{"compound": "orthorhombic Mg3PdPt4", "space_group": "Pbam", "method": "r²SCAN", "volumetric mass density [g cm⁻³]": 12.97, "energy above the convex hull of competing phases [meV per atom]": 20, "cohesive energy per atom [eV per atom]": 4.72, "electronic DOS g(E_F) [per eV per atom]": 0.56}
{"compound": "YMgIn", "space_group": "P-62m", "method": "GGA-PBE", "atomic volume [Å^3/atom]": 25.6}
{"compound": "cubic Tl2Ta2O7", "space_group": "Fd-3m", "method": "r²SCAN", "heat of formation [eV per atom]": -2.27}
{"compound": "monoclinic Hf2Bi", "space_group": "C2/m", "system": "no spin", "method": "r2SCAN+rVV10", "heat of formation [eV per atom]": -0.21}
{"compound": "trigonal Mg2PtF2", "space_group": "P-3m1", "method": "r²SCAN", "G [GPa]": 26, "modulus of elasticity in tension [GPa]": 67}
{"compound": "orthorhombic InOCl (indium oxychloride)", "space_group": "Pmmn", "method": "r²SCAN", "heat of formation [eV per atom]": -1.66}
{"compound": "tetragonal La2SnSb3(110) surface", "space_group": "P-4m2", "method": "r2SCAN+rVV10", "γ_surf [J m-2]": 0.67}
{"compound": "tetragonal YNi2Si3", "space_group": "I4/mmm", "method": "r²SCAN", "atomic volume [Å^3/atom]": 15.0}